Compound & Symmetry & Case & Method & Remark & Result \\
\hline
CdGaSbSe & No. 160 & (112̄0) facet, 6.5 Å film & HSE06 hybrid DFT & - & average nearest-neighbour interatomic distance 2.539 Å; slab thickness d between the centres of the outermost atoms 4.896 Å; shortest interatomic distance 2.392 Å \\
MgCd4O5 & I-4 & (100) surface, 11.8 Å film & HSE03 & - & calculated E_g 0.74 eV \\
GaAl7N8 & Fmm2 & neutral Ga-on-Al antisite (site 3 of 4), 64-atom cell, from the pure elements & PET-OMat-S (machine-learned potential) & - & formation energy E_f 2.32 eV \\
La2Cu7AgSi4 & Cm & - & PET-OMAD-S (machine-learned potential) & - & G_H 52.16 GPa; Young's modulus (Voigt–Reuss–Hill average) 135.6 GPa; largest normal-mode wavenumber at the simulation cell's Brillouin-zone center 352.8 1/cm; alloy formation enthalpy from the Cmmm parent compounds LaAg₄Si₂ and LaCu₄Si₂ 1.984 meV/atom; ν (Hill average) 0.299; isotropic aggregate V_P 5.021 km/s \\
B2 TiCo & No. 221 & Pb on the Co site, 1 in 16 & r2SCAN meta-GGA & - & ΔE_sub 2.22 eV \\
Tl₅BiTe₄ & - & (110) surface slab, about 9 Å thick (on the ordered crystal's own axes) & HSE12s & - & electron affinity (EA) 3.54 eV \\
CsRb2Au3As2 & R-3m & neutral As vacancy, 32-atom cell & TASK & doubtful & total magnetic moment per cell 0.998 μ_B \\
ordered FeGa₀.₅Al₀.₅ & No. 225 & neutral Al on the Ga site, 32-atom cell & PBEsol+DMFT & - & largest lasting magnetic moment of any d shell in the paramagnetic regime 0.712 μ_B; max. d-shell μ_inst 1.795 μ_B \\
IrB (iridium monoboride) & No. 187 & (112̄0) facet, 10.6 Å film & r2SCAN+SOC & - & E_surf 2.31 J m⁻² \\
FeCoAu₄ & No. 6 & - & r2SCAN meta-GGA & - & mean density of states in a window of roughly ±0.4 eV centred on E_F 0.562 states/eV per atom; spin polarization ratio near the Fermi energy -51.75 %; max. atomic spin moment m_s 3.280 μ_B \\
LaGa₂Al₄ & No. 65 & - & PET-OMAD-S (machine-learned potential) & - & E_form -0.24 eV per atom \\
Sr3Ti2SnO9 & P-3m1 & neutral Ti-on-Sr antisite (site 1 of 2), 30-atom cell, from the pure elements & r2SCAN-L & doubtful: it includes the strain energy of another functional's geometry & formation energy E_f 4.23 eV \\
Na3LiH4Se4 & P2 & - & HSE06 hybrid DFT & - & V/N 23.7 A^3/atom \\
Sr₂ZrGeO₆ & No. 225 & Sn on the Ge site, 1 in 4 & r2SCAN+D3(BJ)-ATM & - & ΔE_sub 0.81 eV \\
MoCr & - & (110) surface slab, about 10 Å thick, with W for the outermost Cr & HSE06 hybrid DFT & - & workfunction 5.05 eV \\
SrPb₄Se₅ & No. 71 & (0 1 0) facet, 9.2 Å film & DFT (PBEsol) & - & E_surf 0.32 J m⁻² \\
Ni₇B₃ & No. 186 & neutral B on the Ni site (site 2 of 3), 40-atom cell & HSE06 hybrid DFT & - & mean density of states in a window of roughly ±0.4 eV centred on E_F 0.350 states/eV per atom \\
LaZn2GaGe & Imm2 & (010) surface, 8.6 Å film & r2SCAN+SOC & - & workfunction 3.94 eV \\
Ca2MoN3 & P-1 & - & r2SCAN meta-GGA & - & lattice parameter a 5.766 Å; b-axis length 5.920 Å; cell parameter along the c axis 6.494 Å \\
LaRhSiN & No. 129 & (1 0 0) facet, 7.9 Å film & rMGGAC & - & mean density of states in a window of roughly ±0.2 eV centred on E_F 0.323 states/eV per atom \\
NbOBr₂ (niobium oxide dibromide) & - & In on the Nb site in a sheet, 1 in 8 & HSE06 hybrid DFT & - & VBM depth below vacuum 6.21 eV \\
Ti3InN & Pm-3m & Ca substituting for In, 1 in 8 & DFT (PBEsol) & doubtful: the moment doesn't fit the electron count, so bands are partly filled on this k-mesh & total magnetic moment per cell 1.828 μ_B; max. atomic spin moment m_s 0.051 μ_B \\
rhombohedral BTO & - & Co on the Ti site, 1 in 9 & HSE06 hybrid DFT & - & calculated electronic gap between occupied and empty levels 1.999 eV; total magnetic moment per cell 5 μ_B; max. atomic spin moment m_s 3.236 μ_B \\
FePtNi & No. 5 & - & SevenNet-0 (machine-learned potential) & without LO-TO splitting & highest-frequency Γ mode without LO–TO splitting 201 1/cm \\